Simulation summary

AgCu2Al (P4/mmm)
functional: DFT (PBEsol)
formation energy: -0.1 eV/atom

Ba3SrO3 (R3m)
functional: MACE-MPA-0+D3(BJ) (machine-learned potential)
formation energy: -2.2 eV/atom

Sc2SeS (P63/mmc)
functional: DFT-LDA
formation energy: -2.0 eV/atom

Cs2NaAlBrF5 (I4mm)
functional: DFT-LDA
formation energy: -3.0 eV/atom

MnFeAl2 (Fm-3m)
functional: RPA@PBEsol
remark: doubtful: it includes the strain energy of another functional's geometry
formation energy: -0.2 eV/atom

NiCd (Pnma)
functional: HSE06 hybrid DFT
formation energy: 0.1 eV/atom

Mg2PdAg (Fm-3m)
functional: HSE06 hybrid DFT
remark: doubtful: it includes the strain energy of another functional's geometry
formation energy: -0.5 eV/atom

Hf2ZrN (Immm)
functional: PET-OMat-S (machine-learned potential)
formation energy: -0.9 eV/atom